formula & space group & theory & result \\
\hline
MgZn3O4 & Pm-3m & r²SCAN & electronic permittivity 4.32; lowest optical vibration at Γ 145 cm⁻¹; highest vibration at Γ, with the longitudinal shift 590 cm⁻¹ \\
CaMn(CO$_3$)$_2$ & R-3 & HSE06, on the structure from r²SCAN+U & electronic permittivity 2.78 \\
YAl$_7$N$_8$ & P3m1 & r²SCAN & electronic permittivity 4.61; lowest optical vibration at Γ 161 cm⁻¹; highest vibration at Γ, with the longitudinal shift 872 cm⁻¹ \\
Li$_3$MgZrNb$_3$W$_4$O$_{24}$ & R3 & r²SCAN & electronic permittivity 4.96; lowest optical vibration at Γ 50 cm⁻¹; highest vibration at Γ, with the longitudinal shift 983 cm⁻¹; mean frequency of the polar vibrations 166 cm⁻¹ \\
AuGaS$_2$ & Ibam & HSEsol & electronic permittivity 6.23; lowest optical vibration at Γ 49 cm⁻¹; highest vibration at Γ, with the longitudinal shift 403 cm⁻¹ \\
HgSi$_2$O$_5$ & P2$_1$/c & r²SCANh & electronic permittivity 2.66; lowest optical vibration at Γ -27 cm⁻¹; highest vibration at Γ, with the longitudinal shift 1312 cm⁻¹ \\
V2Mo3O14 & P1 & r²SCAN+U & electronic permittivity 5.42; lowest optical vibration 30 cm⁻¹; highest vibration at Γ, with the longitudinal shift 1066 cm⁻¹; largest principal Born charge of Mo 10.43 e; largest principal refractive index 2.57 \\
NbSb3O7 & P-1 & r²SCANh & electronic permittivity 5.20; lowest optical vibration at Γ -121 cm⁻¹; highest vibration at Γ, with the longitudinal shift 872 cm⁻¹ \\
Y$_2$Zr$_2$O$_7$ & P-1 & r²SCAN & electronic permittivity 4.27; lowest optical vibration at Γ 101 cm⁻¹; highest vibration at Γ, with the longitudinal shift 733 cm⁻¹; mean frequency of the polar vibrations 242 cm⁻¹; least principal static permittivity 16.6 \\
Li4Al2Ti5Nb4O25 & P1 & HSEsol & electronic permittivity 4.39; lowest optical vibration at Γ 59 cm⁻¹; highest vibration at Γ, with the longitudinal shift 1059 cm⁻¹; largest principal Born charge of Nb 9.61 e; largest principal refractive index 2.12 \\
GdB$_3$O$_6$ & P-1 & HSE06 & electronic permittivity 2.72; lowest optical vibration at Γ 71 cm⁻¹; highest vibration at Γ, with the longitudinal shift 1591 cm⁻¹ \\
ordered W$_{0.5}$Mo$_{0.5}$O$_3$ & P2$_1$/c & r²SCAN+U & electronic permittivity 5.36; lowest optical vibration 38 cm⁻¹; highest vibration at Γ, with the longitudinal shift 1052 cm⁻¹; largest principal refractive index 2.52; largest principal Born charge of Mo 9.89 e \\
PbHfO$_3$ & R3c & r²SCAN & electronic permittivity 5.42; lowest optical vibration at Γ 52 cm⁻¹; highest vibration at Γ, with the longitudinal shift 807 cm⁻¹ \\
ScGaTi$_2$NbSbO$_{12}$ & Cm & r²SCAN & electronic permittivity 5.21; lowest optical vibration at Γ 102 cm⁻¹; highest vibration at Γ, with the longitudinal shift 842 cm⁻¹ \\
LiLuO$_2$ & R-3m & HSE06 & electronic permittivity 3.50; lowest optical vibration at Γ 43 cm⁻¹; highest vibration at Γ, with the longitudinal shift 597 cm⁻¹ \\
Na$_3$AlF$_6$ & R3 & r²SCAN & electronic permittivity 1.82; lowest optical vibration at Γ 102 cm⁻¹; highest vibration at Γ, with the longitudinal shift 674 cm⁻¹; mean frequency of the polar vibrations 155 cm⁻¹ \\